## Ba3FeSbO7 (space group I4mm), transition: Néel
HSE06 fit to orders, Monte Carlo results
Néel temperature from HSE06 energy mapping: 227 K